compound; space group; system; method; remark; result
tetragonal MoSi2; I4/mmm; boron trapped by the silicon vacancy, vacancy creation plus B insertion beside 5 Si and 5 Mo, B2H6 dissociating to supply B and give off H2, removed Si at the pure element's chemical potential; RPBE on rescaled r2SCAN geometries; "not checked against measurements; vacancy energies converge slowly with the cell's size in this crystal"; "heat of solution without zero-point correction 1.70 eV; solution energy with zero-point vibrational energy (ZPVE) evaluated at the r2SCAN level 1.33 eV"
Ga-Zn-O in the amorphous phase (Ga:Zn at. ratio 1:1); -; "O atom (neighbours Ga at 1.81 Å (which has 4 O), Zn at 1.93 Å (4 O), Zn at 1.98 Å (5 O); 3.11 Å from the defect) at an O vacancy holding one H (charge -1; as H on metal; the missing O was bonded to 2 Ga and 1 Zn; nearest metals Zn at 1.7 Å, Ga at 1.9 Å, Zn at 2.5 Å, Zn at 3.0 Å and Ga at 3.1 Å)"; LAK ΔSCF on r2SCAN geometries; "not checked against measurements; a learned potential made the glass; metals trap two of the electrons; includes a lasting rearrangement of the glass; without the cell's charged background, about 0.2 eV higher per unit of positive charge"; O 1s BE shift vs. mean O BE of the defect-free film -0.63 eV
2-atom Pt cluster on the Rh(111) surface; -; lowest total energy among the structures sampled, no cluster-surface reaction; DFT (PBEsol); the same calculation in r2SCAN+rVV10 missed its lab check; "energy per atom to break the cluster up completely into isolated adatoms on the surface 0.23 eV; dissociation energy for loss of one atom as an isolated adatom 0.46 eV; E_form per atom (vs. bulk metal) 0.96 eV"
polar orthorhombic (Pca21) ZrO2 with Sc on 6.25% of the cation sites and W on 3.12% of the cation sites; -; cell and ions relaxed to zero stress, single Zr29Sc2WO64 SQS cell; r2SCAN+rVV10; not checked against measurements; tr(ε_∞)/3 5.10
amorphous In-Ga-Zn oxide (In:Ga:Zn = 10:1:1); -; "O atom (bonded to 1 In and 3 Zn; 3.56 Å from the defect) at interstitial H (charge -1; as a hydroxyl; nearest metals Ga at 2.4 Å, In at 2.6 Å, In at 2.7 Å, In at 2.7 Å and In at 3.2 Å)"; DFT (r2SCAN); "such values missed their lab check; a learned potential made the glass; metals trap two of the electrons, and in HSE06 such forms are almost never as stable as charge +1; includes a lasting rearrangement of the glass"; "¹⁷O NMR quadrupolar coupling parameter C_Q 2.05 MHz; EFG asymmetry parameter η 0.52"
Sc-doped zinc-blende ZnO (8.33% of cation sites) with 4.17% compensating cation vacancies; -; cell and ions relaxed to zero stress, single Zn42Sc4O48 SQS cell; HSE06 on r2SCAN+rVV10 geometries; not checked against measurements; relative energy with respect to the wurtzite phase 23.1 meV per formula unit
hexagonal IrAl3; P63/mmc; freestanding NW (wire axis ∥ [2-1-10], D = 0.85 nm), 16-atom Al12Ir4 repeat unit, axial transport at 300 K; RPBE on rescaled r2SCAN geometries; "not checked against measurements; partly reconstructed from the ideal cut"; "ballistic Landauer conductance 3.16 G₀; ballistic conductance per unit area 0.418 ×10¹⁵ S/m²; ballistic conductance per area normalized to the bulk value 1.62; σ/σ_bulk in the constant relaxation time approximation with τ = τ_bulk 1.81"
TiSi2; Fddd; dissolved Os, rich limits set by the pure elements or spontaneous vacancies, ignoring other compounds; PBEsol on r2SCAN geometries; not checked against measurements; "activation energy for interstitial diffusion at equilibrium under Ti-rich conditions, referenced to the most stable site 2.83 eV; activation energy for interstitial diffusion at equilibrium under Si-rich conditions, referenced to the most stable site 4.84 eV"
amorphous InGaZnO4 of low density (4.75 g/cm³); -; O atom (neighbours Zn at 1.89 Å (which has 4 O), Zn at 2.01 Å (4 O), In at 2.07 Å (5 O)), defect-free, quenched sample 7, 1 eV broadening, energy scale calibrated to ZnO's measured peak; r2SCAN with a full core hole; "such values missed their lab check; a learned potential made the glass"; "rising-edge energy at 0.25 Mb in the O K-edge absorption spectrum 531.13 eV; centre of gravity of the oxygen K-edge X-ray absorption spectrum over 528–548 eV 538.35 eV; oxygen K-edge absorption peak energy (1st of 2 peaks) 534.2 eV; absorption peak position E_peak at the O K edge (peak 2 of 2) 541.4 eV"
(100)-oriented Si0.5Ge0.5 in the 2×1 dimer reconstruction with one chemisorbed H at every dimer atom; -; "surface Si atom (bonded to 2 Ge, and to N of the adsorbate; level with the adsorbate-free surface's top heavy atom) beside intact adsorbed NH, coverage 0.82 × 10¹⁴ cm⁻²"; r2SCAN+rVV10; "one random arrangement of the alloy; at best metastable, as a reacted form is lower; a bond of the surface opens"; "shortest Si–Ge bond length 2.37 Å; largest bond length d(Si–Ge) 2.38 Å; d(Si–N_ads) 1.61 Å"
zircon-type ZrSiO4; -; complex of a N dopant on an O site and an O-site vacancy (N_O–V_O), charge 0, spin 1/2, about Cs symmetry, nucleus: Zr with 6 O at 2.07 to 2.27 Å and 1 N at 2.12 Å, 3.06 Å from the atom with the most spin; r2SCAN on HSE06 geometries; "this charge is never the stable one; the isotropic part lacks core polarization; in a test radical the isotropic part was over 25% off the all-electron value"; Zr-91 spin-dipolar hyperfine constant A_dip (A∥ = A_iso + 2A_dip) -2.00 MHz
wurtzite AlN co-doped with Mg (6.25% of cation sites) and Mo (2.08% of cation sites); -; stress-free, single Al44Mg3MoN48 special quasirandom structure, collective polarization reversal through the hexagonal-BN-like intermediate; DFT-LDA; "the same calculation in r2SCAN+rVV10 missed its lab check; real films switch at far lower fields"; "forward intrinsic coercive field (maximum-slope estimate from the switching path) 21.8 MV/cm; backward intrinsic coercive field (maximum-slope estimate from the switching path) 23.0 MV/cm"